Calculated properties

Within GGA-PBE, Rb₂HI (P4/mmm) (pressure: 1 GPa) is found to have an electron effective mass of 0.42 m₀.